| Compound | Theory | BE of NH3 [kJ/mol] | BE of H2O [kJ/mol] | Density [g/cm^3] |
|---|---|---|---|---|
| ATO-GaPO4 with Ge substitution and a charge-balancing H⁺ | r2SCAN-D4 | 123 | 83.4 | 3.01 |